{"formula": "beta-Si3N4", "sg": "P63/m", "case": "As on N's site, charge -3, spin 1/2, on the N site with 3 Si at a mean 1.74 Å, about C1 symmetry, nucleus: Si with 3 N at 1.78 to 1.84 Å and 1 As at 2.33 Å, 2.33 Å from the atom with the most spin", "xc": "hybrid DFT (HSE06)", "remark": "this charge is never the stable one", "net spin on the atom (in its Voronoi cell) [electrons]": 0.167, "net s spin on the atom (in its PAW sphere) [electrons]": 0.026, "net p spin on the atom (in its PAW sphere) [electrons]": 0.041, "net d spin on the atom (in its PAW sphere) [electrons]": 0.017}
{"formula": "Si", "case": "Cd in an interstitial position, charge +1, spin 1/2, about Td symmetry, nucleus: Si with 4 Si at 2.35 to 2.46 Å and 1 Cd at 2.80 Å, 2.8 Å from the atom with the most spin, mean of 6 alike", "xc": "PBEsol on HSE06 geometries", "remark": "this charge is never the stable one; probably depends on the cell's size", "net spin on the atom (in its Voronoi cell) [electrons]": 0.013}
{"formula": "m-HfO2", "case": "As-on-O substitution, charge +2, spin 1/2, on the O site with 3 Hf at a mean 2.08 Å, about C1 symmetry, nucleus: Hf with 6 O at 2.02 to 2.29 Å and 1 As at 2.83 Å, 2.83 Å from the atom with the most spin", "xc": "r²SCAN on HSE06 geometries", "remark": "this charge is never the stable one", "net spin on the atom (in its Voronoi cell) [electrons]": 0.096}
{"formula": "4H-SiC", "sg": "P63mc", "case": "P on Si's site next to a vacancy of Si, 4H polytype, charge -1, spin 1, on the hexagonal site of Si and the quasi-cubic site of Si, about Cs symmetry, nucleus: P with 4 C at 1.69 to 1.86 Å, part of the defect, 3.73 Å from the atom with the most spin", "xc": "DD-PBE0 on HSE06 geometries", "net spin on the atom (in its Voronoi cell) [electrons]": -0.001}
{"formula": "zincblende Si0.5Ge0.5", "sg": "F-43m, cubic", "case": "germanium–silicon divacancy, an ordered alloy, charge -1, spin 1/2, about C1 symmetry, nucleus: Si with 3 Ge at 2.41 to 2.50 Å, 4.42 Å from the atom with the most spin", "xc": "hybrid DFT (HSE06)", "remark": "the ground state is unsure; sensitive to the k-mesh", "net spin on the atom (in its Voronoi cell) [electrons]": 0.052, "net s spin on the atom (in its PAW sphere) [electrons]": 0.010, "net p spin on the atom (in its PAW sphere) [electrons]": 0.016, "net d spin on the atom (in its PAW sphere) [electrons]": -0.001}
{"formula": "sinoite (N2OSi2)", "case": "Sn-on-Si substitution, charge -1, spin 1/2, about C1 symmetry, nucleus: Sn with 1 O at 2.02 Å and 3 N at 2.05 to 2.11 Å, part of the defect and with the most spin", "xc": "r²SCAN on HSE06 geometries", "remark": "this charge is never the stable one", "net spin on the atom (in its Voronoi cell) [electrons]": 0.434}
{"formula": "hafnon (HfO4Si)", "case": "pair made of a N-on-O substitution and H in an interstitial position, charge +1, spin 1/2, about C1 symmetry, nucleus: Si with 3 O at 1.60 to 1.61 Å and 1 N at 1.75 Å, 1.75 Å from the atom with the most spin", "xc": "hybrid DFT (HSE06)", "remark": "this charge is never the stable one", "net spin on the atom (in its Voronoi cell) [electrons]": -0.002, "net s spin on the atom (in its PAW sphere) [electrons]": -0.003, "net p spin on the atom (in its PAW sphere) [electrons]": -0.008, "net d spin on the atom (in its PAW sphere) [electrons]": 0.002}
{"formula": "low quartz (O2Si)", "case": "As-on-Si substitution, charge 0, spin 1/2, about C2 symmetry, nucleus: Si with 4 O at 1.61 to 1.63 Å, 3.13 Å from the atom with the most spin, mean of 2 alike", "xc": "hybrid DFT (HSE06)", "remark": "this charge is never the stable one", "net spin on the atom (in its Voronoi cell) [electrons]": 0.002, "net d spin on the atom (in its PAW sphere) [electrons]": 0.001}
{"formula": "baddeleyite (O2Zr)", "case": "pair made of H in an interstitial position and H in an interstitial position, charge -1, spin 1/2, about C1 symmetry, nucleus: Zr with 7 O at 2.08 to 2.26 Å, 3.24 Å from the atom with the most spin", "xc": "DD-PBE0 on HSE06 geometries", "remark": "this charge is never the stable one", "net spin on the atom (in its Voronoi cell) [electrons]": 0.134}